Simulation summary

Sr₃AuSi₂ [Pnma] by r2SCAN meta-GGA => formation energy -0.54 eV/atom
Y₄BiSeS₂ [P2/m] by r2SCAN meta-GGA => formation energy -1.87 eV/atom
HfTiRu2 [Fm-3m] by r2SCAN meta-GGA => formation energy -0.82 eV/atom
Mg₃Au [P3̄c1] by r2SCAN meta-GGA => formation energy -0.43 eV/atom
TlAg₂AlF₆ [R3̄] by r2SCAN meta-GGA => formation energy -2.41 eV/atom
Ga₂Sn [Fd3̄m] by r2SCAN meta-GGA => formation energy 0.22 eV/atom
Y₆CO₂N₂ [C2/m] by r2SCAN meta-GGA => formation energy -2.00 eV/atom
CaAl₂ [P6₃/mmc] by r2SCAN meta-GGA => formation energy -0.33 eV/atom; vs measured: CaAl2 (Fd-3m): formation enthalpy -100 kJ/mol, or -0.346 eV/atom
LaZn₃ [R3̄m] by r2SCAN meta-GGA => formation energy -0.33 eV/atom
Ti₂W₃ [R3̄m] by r2SCAN meta-GGA => formation energy -0.04 eV/atom
Y₃RhPd₂ [Cmmm] by r2SCAN meta-GGA => formation energy -0.88 eV/atom
La2Zn3 [Cmcm] by r2SCAN meta-GGA => formation energy -0.34 eV/atom